Computed values

The V_Si defect in 4H-SiC (No. 186) (4H polytype, charge -2, spin 1, on the quasi-cubic site of Si, about Cs symmetry, nucleus: Si with 4 C at 1.83 to 1.90 Å, 1.83 Å from the atom with the most spin) was studied in PBEsol on HSE06 geometries (remark: not fully relaxed; the isotropic part lacks core polarization), where its ²⁹Si Fermi contact term equals 10.9 MHz and its ²⁹Si anisotropic HFCC A_aniso (A∥ = A_iso + 2A_aniso) equals 0.25 MHz. The Fe_Si defect in Si2N2O (No. 36) (charge 0, spin 2, about C1 symmetry, nucleus: Si with 1 O at 1.62 Å and 3 N at 1.72 to 1.73 Å, 3.14 Å from the atom with the most spin) was studied in PBEsol on HSE06 geometries (remark: the isotropic part lacks core polarization), where its ²⁹Si Fermi contact term equals -4.01 MHz and its ²⁹Si anisotropic HFCC A_aniso (A∥ = A_iso + 2A_aniso) equals -0.65 MHz.